Calculated properties

## cubic SnAuMg [F$\bar{4}$3m], same cell size and shape as MgCuSn
GGA-PBEsol results
λ: 0.248
conduction-electron mean free path at 300 K: 22.66 nm

## orthorhombic ordered Hf$_{3}$Te$_{0.5}$Se$_{1.5}$ [Amm2]
LDA results
remark: doubtful: it includes the strain energy of another functional's geometry
formation enthalpy: -0.89 eV atom⁻¹

## rhombohedral La$_{2}$AsTe [R$\bar{3}$m], (11$\bar{2}$0) plane strained biaxially by -0.5%
r²SCAN results
volume per atom: 31.8 A^3/atom

## tetragonal Ag$_{4}$Ni [I4/m]
EAM (force field) results
K$_{0}$: 116 GPa

## MoTi₃CN [Amm2, No. 38]
HSE results
formation enthalpy: -0.91 eV atom⁻¹

## monoclinic ordered Na$_{0.5}$Li$_{1.5}$BF$_{5}$ [C2/m]
WC results
volume per atom: 11.0 A^3/atom

## trigonal ordered Hg$_{0.125}$Zn$_{0.875}$S$_{0.875}$Se$_{0.125}$ [P3m1]
PET-OMAD-S (machine-learned potential) results
volume per atom: 20.2 A^3/atom

## SrNi2Si2N [I4/mmm], +3% uniaxial strain along [100]
GGA-PBEsol results
remark: without LO-TO splitting
ω$_{max}$(Γ): 947 cm⁻¹

## tetragonal WAg$_{2}$S$_{4}$ [I$\bar{4}$2m]
DD-r²SCANH results
computed bandgap: 2.44 eV

## SnGe [P-6m2], +0.75% uniaxial strain along [0001]
r²SCAN results
lattice parameter along the a axis: 4.311 Å
c lattice constant: 7.192 Å
mass per unit volume: 5.488 g/cc
⟨d$_{NN}$⟩: 2.572 Å
shortest Ge nearest-neighbour distance: 2.490 Å
largest Ge–ligand distance in the first coordination shell: 2.653 Å

## tetragonal W$_{2}$P [I4/mcm], same cell size and shape as W$_{2}$B
r²SCAN results
lowest optical phonon frequency at Γ (imaginary shown as negative): 153.5 cm⁻¹

## tetragonal ZnRh$_{2}$Ge [P4/mmm]
GGA-PBEsol results
average DOS within approximately ±0.2 eV of the Fermi level: 0.376 states/eV per atom
mean Fermi velocity ⟨v$_{F}$⟩: 4.519 10⁵ m/s
shear modulus (VRH average): 56.66 GPa
Hill-averaged Young's modulus: 155.6 GPa
second-order elastic constant C$_{11}$: 276.4 GPa
second-order elastic constant C$_{12}$: 181.4 GPa